First-principles data

OFR2 run on Au1 Ba1 Sn1 (P63/mmc) finished: volume = 31 Å³/atom
r2SCAN run on Hf1 Nb1 O6 W1 (P312) finished: volume = 11 Å³/atom
HSE06 run on Al1 Cu3 Ni2 (P6/mmm) finished: lowest optical phonon at the zone centre (negative if imaginary) = -107.9 cm⁻¹
PBEsol run on Al3 Au1 Ca3 Ge2 (P-62m) (remark: doubtful) finished: phonon-limited resistivity at 300 K = 41 μΩ cm
LDA run on C1 N4 Nb1 Ta4 (P3m1) finished: density of states within about 0.2 eV of the Fermi level = 0.297 states/eV per atom
PBEsol run on Pb3 S2 Se2 Zn1 (Pmm2) finished: calculated band gap = 0.0 eV
r2SCAN run on B2ClBr5 (Pm) (remark: doubtful) finished: hole mass (harmonic mean over directions) = 2.981 m_e
PBEsol run on SiGe9 (I-4m2) finished: volume = 23 Å³/atom
r2SCAN run on Mn1 Ni4 (Immm) finished: net moment = 1.3 μB/atom; vs expt.: Ni0.8Mn0.2 (alloy): saturation moment per atom 0.43 μB (96 K, at elevated temperature, not extrapolated to 0 K, magnetization)
HSE06 run on Ag1 Al8 Cu1 W2 (P312) finished: calculated band gap = 0.0 eV
PBEsol run on tantalum(V) oxide (Cmmm), +2% biaxial strain in (001), no Poisson relaxation finished: calculated band gap = 2.1 eV; vs expt.: unstrained Ta2O5 (phase not stated): band gap 3.9 eV
r2SCAN run on ordered In0.8Ga0.2P0.4As0.6 (R3m) finished: lowest optical phonon at the zone centre (negative if imaginary) = 34.76 cm⁻¹, mean lattice thermal conductivity at 300 K = 20.45 W/(m K), lattice thermal conductivity across the c axis at 300 K = 21.52 W/(m K), mean lattice thermal conductivity at 300 K with a single isotope of each element = 20.54 W/(m K)